{"compound": "Mo(110) (clean surface)", "system": "reaction Hf(NMe2)4 → C8H23HfN4* + H* (by C-H scission; Hf(NMe2)4 = tetrakis(dimethylamido)hafnium) at a full inhibitor layer of pyridine (bound by pyridine → C5H4N* + ½ H2; 4.6 per nm²), less one molecule per cell,, 1.54 nm² supercell", "method": "r2SCAN+rVV10", "Bader charge of the reacting Mo atom at the transition state [e]": 0.35, "Bader charge of the reacting C atom at the transition state [e]": 0.58, "Bader charge of the reacting H atom at the transition state [e]": -0.28}
{"compound": "W(110) (clean surface)", "system": "reaction MoCp2H2 → MoH(C5H5)2* + H* (MoCp2H2 = bis(cyclopentadienyl)dihydridomolybdenum) at a full inhibitor layer of (dimethylamino)trimethylsilane (bound by SiMe3(NMe2) → SiC5H14N* + ½ H2; 2.0 per nm²), 1.48 nm² supercell", "method": "r2SCAN+rVV10", "remark": "the inhibitors move aside, over an unknown barrier", "Bader charge of the reacting Mo atom at the transition state [e]": 0.93, "Bader charge of the reacting H atom at the transition state [e]": -0.44}
{"compound": "α-cristobalite SiO₂(101) terminated by 4.9 non-geminal single silanol groups per nm²", "system": "reaction O-MoOCl3* + H2O → O-MoOCl2(OH)* + HCl (co-reactant's ligand exchange; following O-H* + MoOCl4 → O-MoOCl3* + HCl; the grafted Mo is bonded to one O of the surface), 1.63 nm² surface cell", "method": "r2SCAN+rVV10", "Bader charge of the reacting Mo atom at the transition state [e]": 2.65, "Bader charge of the reacting Cl atom at the transition state [e]": -0.58}
{"compound": "Pt(111) (clean surface)", "system": "reaction MoO2Cl2 → MoO2Cl* + Cl*, 1.07 nm² supercell", "method": "r2SCAN+rVV10", "remark": "its electronic state is in doubt", "Bader charge of the reacting Mo atom at the transition state [e]": 2.21, "Bader charge of the reacting Cl atom at the transition state [e]": -0.38}